low-cristobalite SiO2(101) (NH2 coverage: 4.9 nm⁻²), band of the symmetric N-H stretch of weakly hydrogen-bonded NH2 bonded to Si (the lower in wavenumber of 2 such; 4 modes per cell), 1.6 nm² cell by r2SCAN+rVV10 (remark: such values missed their lab check in r2SCAN+rVV10; one of several forms of this termination; rough for a hydrogen-bonded group) -> anharmonic wavenumber (Morse estimate) 3257 cm-1